Calculated properties

PET-MAD-S 1.6 (machine-learned potential) gives CdScTlF₆ in P312 a C44 of 11.55 GPa, a Hill-averaged Poisson ratio of 0.353, an aggregate compressional wave velocity V_P of 3.114 km/s, a transverse elastic wave velocity in the polycrystal of 1.485 km/s and a Debye temperature from elastic constants of 187.0 K.